DFT results

When In2O3 [Pbcn, #60] is calculated with PBEsol, the electron effective mass is 0.14 m_e. As measured, In2O3 (cubic, Ia-3) has an electron mass of 0.3 m_e.
When Kr [Fm-3m, #225] is calculated with TASK, the electron effective mass is 0.54 m_e. When Kr (solid, Fm-3m) is measured, the electron mass is 0.5 m_e (from Wannier series of methyl iodide impurity, impurity absorption spectra).
When GeSi5 [P2/c, #13] ((001)-plane biaxial strain: +3%, cell clamped out of plane) is calculated with PBEsol (remark: doubtful: the gap is so narrow that the bands may be inverted), the electron effective mass is 0.28 m_e.
When Li2Ti7Nb6O30 [P3, #143] (uniaxial [1-100] strain of -3%) is calculated with LAK, the electron effective mass is 2.88 m_e.
We ran HSE06+D3 on SeO3 [Ama2, #40] and found that its electron effective mass is 0.62 m_e.
When SrSb4O6Br2 [I4/mmm, #139] is calculated with r²SCAN, the electron effective mass is 0.34 m_e.
We ran GLLB-SC on BAl3P4 [Amm2, #38] (remark: doubtful) and found that its electron effective mass is 0.36 m_e.
We ran PBEsol on Ga2BN3 [Imm2, #44] (external pressure of 2.5 GPa) and found that its electron effective mass is 0.30 m_e.